According to transition-state theory with Eckart tunneling on PBE0-D3(BJ)//ωB97X-D3(BJ), the gas-phase abstraction Sc(Me-amd)3 + CH3 → Sc(CH3NC(CH2)NCH3)(Me-amd)2 + CH4 (Me-amd: N,N'-dimethylacetamidinate) (remark: not checked against measurements) has a common logarithm of the high-pressure limiting rate coefficient in cm³ molecule⁻¹ s⁻¹ at 100 °C of -16.3, a common logarithm of the high-pressure limiting rate coefficient in cm³ molecule⁻¹ s⁻¹ at 200 °C of -15.8, a common logarithm of the high-pressure limiting rate coefficient in cm³ molecule⁻¹ s⁻¹ at 300 °C of -15.4 and a common logarithm of the high-pressure limiting rate coefficient in cm³ molecule⁻¹ s⁻¹ at 400 °C of -15.1.
According to r2SCAN+rVV10, 4L GaS (stacking sequence AbbA CaaC BccB CbbC, from the bottom) (sites lettered from the bottom, anions in capitals) has an interlayer distance between the facing atomic planes of layers 1 and 2 from the bottom of 3.186 Å, an interlayer distance between the facing atomic planes of layers 2 and 3 from the bottom of 3.181 Å and an interlayer distance between the facing atomic planes of layers 3 and 4 from the bottom of 3.208 Å.
According to TASK, interstitial O atom in the vicinity of the a-Al2O3/a-InGaZn4O7 interface (4.4 Å into the amorphous Al2O3 from interface 1, bonded to 3 Al at charge +2, bonded to 4 Al at charge -2) (remark: one site in one model; the defect moves or rebonds away from this site; its depth differs with its charge; the same calculation in HSE06 missed its lab check) has an effective Hubbard correlation energy U of the defect at charge 0 of 0.96 eV.
At the harmonic transition-state theory on RPBE//rev-vdW-DF2 level, the reaction Ru(acac)3* + O* → Ru(CH3C(O)CHC(CH2)O)(acac)2* + OH* on Ru(10-15) precovered with 5.9 O per nm² (1.69 nm² cell, acac: acetylacetonate) (remark: the layer rearranges into a higher form than its reference, and a lower one may exist; the search may have missed a lower arrangement of the layer; may be too fast, as any rise to the separated fragments isn't counted) shows a log10 k_fwd (s⁻¹ per site, unit coverages) at 200 °C of 1.5, a log10 k_fwd (s⁻¹ per site, unit coverages) at 300 °C of 3.4 and a log10 k_fwd (s⁻¹ per site, unit coverages) at 400 °C of 4.8.
At the RPBE on r2SCAN geometries level, Cd diffusing by the vacancy mechanism in TaN (space group P-6m2) (on N's site, paired with a vacancy of N, rich limits set by the pure elements or spontaneous vacancies, ignoring other compounds) (remark: the same calculation in r2SCAN missed its lab check; may not be converged with the cell's size; a structure wasn't relaxed in its final electronic state; diffusion in real samples may be far faster) shows a Ta-rich activation energy for diffusion via equilibrium vacancies of 4.85 eV and a N-rich activation energy for diffusion via equilibrium vacancies of 6.74 eV.
According to TASK on r2SCAN geometries, GaAlAs2 (P-4m2) with Si on 3.12% of the Al sites (3.4×10²⁰ cm⁻³) (ordered alloy, periodic array of neutral dopants, at the undoped r2SCAN lattice, no spin-orbit coupling) (remark: the same calculation in HSE06 missed its lab check) has a calculated energy gap change of the dopant-free host with an equal number of excess electrons in a homogeneous neutralizing background of -0.008 eV.
At the transition-state theory on PBEsol with r2SCAN+rVV10's prefactor level, an isolated F adatom on the bare InP(110) surface (remark: the same calculation in r2SCAN+rVV10 missed its lab check on barriers) shows a site-to-site jump frequency per path along the second-easiest direction at 25 °C of 16 s⁻¹, a site-to-site jump frequency per path along the second-easiest direction at 100 °C of 2900 s⁻¹, a site-to-site jump frequency per path along the second-easiest direction at 250 °C of 1.1e+06 s⁻¹ and a site-to-site jump frequency per path along the second-easiest direction at 400 °C of 3.1e+07 s⁻¹.
According to PBEsol, the RuAl(110)/O-terminated α-quartz SiO2(0001) coincidence interface with W substituted on Ru sites (one solute atom per 1.26 nm², matched at 10:6 surface cells, rotated by 0°, SiO2 strained by 1.1% and -1%) (remark: not checked against measurements; an idealized interface, with no sites tried inside the SiO2; the partner has distorted; the interface was relaxed in a higher electronic state) has a solute segregation energy to the energetically preferred site from a substitutional site in bulk RuAl (negative if bound) of -2.47 eV.
According to DD-r2SCAN, a Co substitutional on Al in rhombohedral perovskite AlLaO3 (in its lowest form at each charge) (remark: rough, as the host's stress is far from linear; not checked against measurements) has a pressure coefficient of ε(0/-1) − E_V of 52 meV/GPa and a d(E_C − E_T)/dp, 0/-1 level of -61 meV/GPa.
According to rev-vdW-DF2, HCOOH(a) → HCO(a) + OH(a) on Mo(110) precovered with 1.7 × 10¹⁴ C6H6/cm² (1.75 nm² cell) (remark: not checked against measurements) has a reaction energy relative to isolated adsorbed species, without coadsorbate interactions of -1.42 eV.
At the r2SCAN+rVV10 level, the reaction In-O + NH3 → In-NH2 + H-O of one molecule with one In-O bond in In2O3 in the amorphous state (at one 2.21 Å bond picked for a low transition state, with the attacked In bonded to 5 O, and the leaving O to 4 In at angles of 86°, 94° and 146° to the bond) (remark: not checked against measurements; a learned potential made the glass; other bonds change too; the search is unsure in glasses with a metal; counted from a lower form of the glass) shows a pre-reactive complex energy relative to the separated reactants (free molecule and empty glass) of 0.39 eV.
At the r2SCAN level, C diffusion along the Σ3(111)[1-10] symmetric tilt GB in fcc Cu (remark: this method missed its lab check) shows a diffusion barrier of interstitial C along [1-10] of 0.97 eV and a diffusion barrier of interstitial C along [11-2] of 0.97 eV.
At the rev-vdW-DF2 level, the reaction Ir(MeCp)(cod)* + O* → Ir(cyclo[CCH2CH2CHCHCH2CH2CH])(MeCp)* + OH* on Ir(111) precovered with 5.0 O per nm² (1.61 nm² cell, cod: 1,5-cyclooctadiene) shows a breaking C-H bond distance at the TS of 1.47 Å, a forming H-O bond distance at the TS of 1.42 Å, an absolute value of the transition-state imaginary frequency, frozen slab of 1180 cm-1, a q_ads(TS), net Bader charge of -0.18 e and a ΔZPE‡ (forward) of -0.18 eV.
According to DD-r2SCAN, the complex formed by a Hf substitutional on In and interstitial O in ZnGaInO4 (space group P2/m) (with its cations ordered, on the In site with 6 O neighbours at a mean 2.19 Å, net spin 0 μB at charge +1 and 1 μB at charge 0, in a metastable form at charge +1) (remark: a lower electronic state was found; one charge is never the lowest (negative U); such barriers missed their lab check, and real ones can be far lower) has a classical hole-capture energy barrier from the crossing of the configuration-coordinate curves, initial charge 0 of 0.00 eV.
At the harmonic transition-state theory on optB88-vdW//rev-vdW-DF2 level, the reaction Ni(tmeda)Cl* + AlH(CH3)2Cl* → NiH(tmeda)Cl* + Al(CH3)2Cl* on Al-terminated NiAl(100) (tmeda: tetramethylethylenediamine) (remark: the same calculation in rev-vdW-DF2 missed its lab check on barriers; the barrier may be far too high, as the path may not begin at the reactant's lowest pose; no saddle, as the path falls straight to the products) shows a log10 of the reverse rate coefficient in s⁻¹ per surface site at 300 °C, for unit coverages of the reacting species of 5.9.
At the DD-PBE0 on HSE06 geometries level, the complex formed by a Ca substitutional on Al and a H interstitial defect in wurtzite AlN (charge -1, spin 1/2, about Cs symmetry, nucleus: Al with 4 N at 1.85 to 1.94 Å and 1 H at 2.00 Å, 2.0 Å from the atom with the most spin, mean of 2 alike) (remark: this charge is never the stable one) shows a ²⁷Al quadrupolar coupling constant of 2.34 MHz and a site spin magnetisation (Voronoi-cell integration) of 0.002 electrons.
According to rev-vdW-DF2//r2SCAN+rVV10, the reaction Mg(OH)* + F* + H2O(g) → Mg(OH)2* + HF(g) at a top Mg atom (originally bonded to 5 F) on MgF2(110) (1.58 nm² cell) (remark: not checked against measurements) has a ΔE_rxn for the ligand-uptake step of 0.59 eV.
At the r2SCAN+rVV10 level, the reaction O-H* + SiH3Me → O-SiH2Me* + H2 (first ligand exchange) on α-cristobalite SiO2(101) with 4.9 single silanols per nm² (1.63 nm² cell) shows a change in zero-point energy from the adsorbed initial state to the transition state of -0.07 eV, a ΔE_ZPE of the TS, referenced to infinitely separated reactants of -0.05 eV, a change in zero-point energy upon adsorption, before any reaction of 0.02 eV and a ΔE_ZPE of reaction, separated products minus separated reactants of -0.16 eV.
According to LAK on r2SCAN geometries, substitutionally Nb-doped MgZnO2 (Pmc21, 12.5% of Mg sites, 2.6×10²¹ cm⁻³) (ordered alloy, periodic array of neutral dopants, at the undoped r2SCAN lattice, no spin-orbit coupling) (remark: not checked against measurements) has a change in VBM energy due to doping, with the host atom cores as reference of -0.138 eV, a fraction of spectral weight preserved at the valence band edge of 89 %, a fraction of the valence band edge state on niobium of 0.7 %, an energy of the minority-spin valence band edge relative to the majority-spin edge of 0.020 eV, a doping-induced conduction band edge shift (aligned at the host cores) of -0.083 eV and a Bloch spectral weight of the CB edge of 95 %.
At the rev-vdW-DF2//r2SCAN+rVV10 level, the etch step (*Si)2(*SiH)SiH + I(g) → (*Si)2(*SiH)Si• + HI(g) (I• taking H) on Si(100)-(2×1), with one H on each dimer atom (1.18 nm² cell) (remark: not checked against measurements; the gas has taken charge in one state, which semilocal DFT tends to put too low; without the halogen atom's spin-orbit coupling) shows an energy change on adsorption of the intact reactant (negative if bound) of -0.81 eV.
At the HSE06 level, N on O's site next to W on Hf's site in HfZrO4 (space group Pc) (polar orthorhombic phase, Hf and Zr in alternate (001) planes, charge 0, spin 1/2, on the O site with 2 Hf and 1 Zr at a mean 2.11 Å, about C1 symmetry, nucleus: O with 1 W at 1.99 Å and 2 Zr at 2.06 to 2.20 Å, 1.99 Å from the atom with the most spin) shows a smallest-magnitude principal value of the ¹⁷O hyperfine tensor of 5.92 MHz, a ¹⁷O A-tensor eigenvalue of intermediate magnitude of 8.46 MHz, a ¹⁷O HFC principal value A_ii (greatest in magnitude) of -12.7 MHz and a core-polarisation term of the isotropic ¹⁷O HFCC of 3.34 MHz.
At the HSE06 on r2SCAN geometries level, an H on metal at an O vacancy holding two H (charge +2) in a-GaZnO (Ga:Zn = 1:5) (remark: such values missed their lab check, which had only other elements; a learned potential made the glass; some sites include a lasting rearrangement of the glass) shows an avg. absolute ²H QCC (C_Q, 7 sites) of 0.058 MHz, a min. absolute ²H QCC (C_Q, 7 sites) of 0.041 MHz, a highest absolute value of C_Q(²H) across 7 sites of 0.074 MHz, a ²H C_Q magnitude std. dev. (1σ, 7 sites) of 0.013 MHz, a mean ²H abs(C_Q), 4 sites bonded to 1 Ga and 1 Zn of 0.068 MHz and an average absolute quadrupolar coupling constant C_Q of H-2, 3 sites bonded to 2 Zn of 0.045 MHz.
According to LAK ΔSCF on r2SCAN geometries, an In atom (neighbours O at 2.08, 2.09, 2.10, 2.14 and 2.28 Å; nearest metal Zn at 3.05 Å) in amorphous In-Zn oxide (In:Zn = 1:2) (defect-free, quenched sample 6) (remark: not checked against measurements; a learned potential made the glass) has an In 3d BE shift vs. mean In BE of the defect-free film of 0.06 eV.
According to DD-PBE0 on HSE06 geometries, Be on Ga's site next to P on N's site in wurtzite GaN (space group P63mc) (charge 0, spin 1/2, about Cs symmetry, nucleus: Ga with 4 N at 1.97 to 1.98 Å, 3.14 Å from the atom with the most spin) has a ⁶⁹Ga quadrupole coupling constant of 7.11 MHz and a site spin magnetisation (Voronoi-cell integration) of -0.001 electrons.
According to PBEsol ΔSCF on r2SCAN+rVV10 geometries, a surface N atom (bonded to 3 Si, and to Si of the adsorbate; level with the adsorbate-free surface's top heavy atom) beside intact adsorbed SiMe2(NMe2)2 on pristine β-Si3N4(0001) (coverage 0.67 per nm²) (remark: its lab check passed, but had no case like this; the surface is metastable, as it has a lower form; at best metastable, as a reacted form is lower) has a BE(N 1s) relative to E_vac of the surface prior to adsorption (single-line experimental calibration) of 403.65 eV and a N 1s CLS relative to the substrate component of 0.84 eV.
At the r2SCAN level, CdTe (space group F-43m) (in hydrostatic tension) shows a length of the most stretched Cd–Te bond at 10% mean linear strain of 3.122 Å.
At the PBEsol ΔSCF on r2SCAN geometries level, B on C's site next to S on C's site in 4H-SiC (space group P63mc) (4H polytype, charge +1, on the C site with 4 Si at 1.89 Å and the C site with 4 Si at 1.88 to 1.90 Å, atom: S with 4 Si at 2.17 to 2.20 Å, part of the defect) (remark: such values missed their lab check, which had only other elements) shows a S 2p binding energy minus that of sulfur substituting for carbon in charge state +2 of -0.51 eV.
At the HSE06 level, Y on Al's site next to a vacancy of Al in α-Al2O3 (space group R-3c) (in its lowest form at each charge) (remark: not checked against measurements) shows a relaxation volume at charge -3, Fermi level at the top of the valence band of 20.2 Å³, a relaxation volume in charge state -3 with the Fermi level at the conduction band minimum of -4.4 Å³, a slope of defect formation energy vs. (001) biaxial tensile strain, charge state -3, Fermi level at VBM of -658 meV/%, a strain derivative of the defect formation energy for uniaxial stress along [100] (tensile strain positive), charge state -3, E_F at the VBM, minimum over defect orientations of -270 meV/% and a maximum strain derivative of the defect formation energy over orientations, uniaxial tension along [100], charge state -3, Fermi level at the VBM of -170 meV/%.
At the PBEsol on HSE06 geometries level, Ba on Hf's site next to Ta on Hf's site in monoclinic HfO2 (space group P21/c) (charge 0, spin 1/2, about C1 symmetry, nucleus: Hf with 7 O at 1.97 to 2.45 Å, 2.27 Å from the atom with the most spin) (remark: this charge is never the stable one) shows a site spin magnetisation (Voronoi-cell integration) of -0.009 electrons.
At the r2SCAN level, an In atom (bonded to 5 O; 3.56 Å from the defect) at an O vacancy with two H 3.5 and 4.1 Å away (charge 0; as two H on metals; the missing O was bonded to 1 In and 2 Ga; the metals nearest to the vacant site are Ga at 2.0 Å, In at 2.0 Å, Ga at 2.3 Å, In at 3.0 Å and In at 3.5 Å) in a-InGaO (In:Ga = 1:2) (remark: such values missed their lab check, which had only other elements; a learned potential made the glass) shows a ¹¹⁵In quadrupolar coupling constant C_Q of -121 MHz and an EFG tensor asymmetry of 0.68.
According to DD-PBE0 on HSE06 geometries, the complex formed by a P substitutional on Si and an O vacancy in zircon-type HfSiO4 (charge 0, spin 1/2, about Cs symmetry, nucleus: P with 3 O at 1.61 to 1.64 Å, part of the defect, 3.06 Å from the atom with the most spin) (remark: this charge is never the stable one) has a site spin magnetisation (Voronoi-cell integration) of 0.140 electrons.
At the DD-RSH-CAM level, a Se substitutional on O in Al2MgO4 spinel (space group Fd-3m) shows a r_min(Se–Al), charge state q = 0 of 2.31 Å and a distance of the Se atom from the lattice site, charge 0 of 0.46 Å.